Calculated properties

When ZrPd2P2 in P-3m1 is calculated with r2SCAN, the density of electronic states at ε_F is 0.65 per eV per atom. When Y8CN3 in R-3m is calculated with r2SCAN+rVV10, the density of electronic states at ε_F is 0.51 per eV per atom.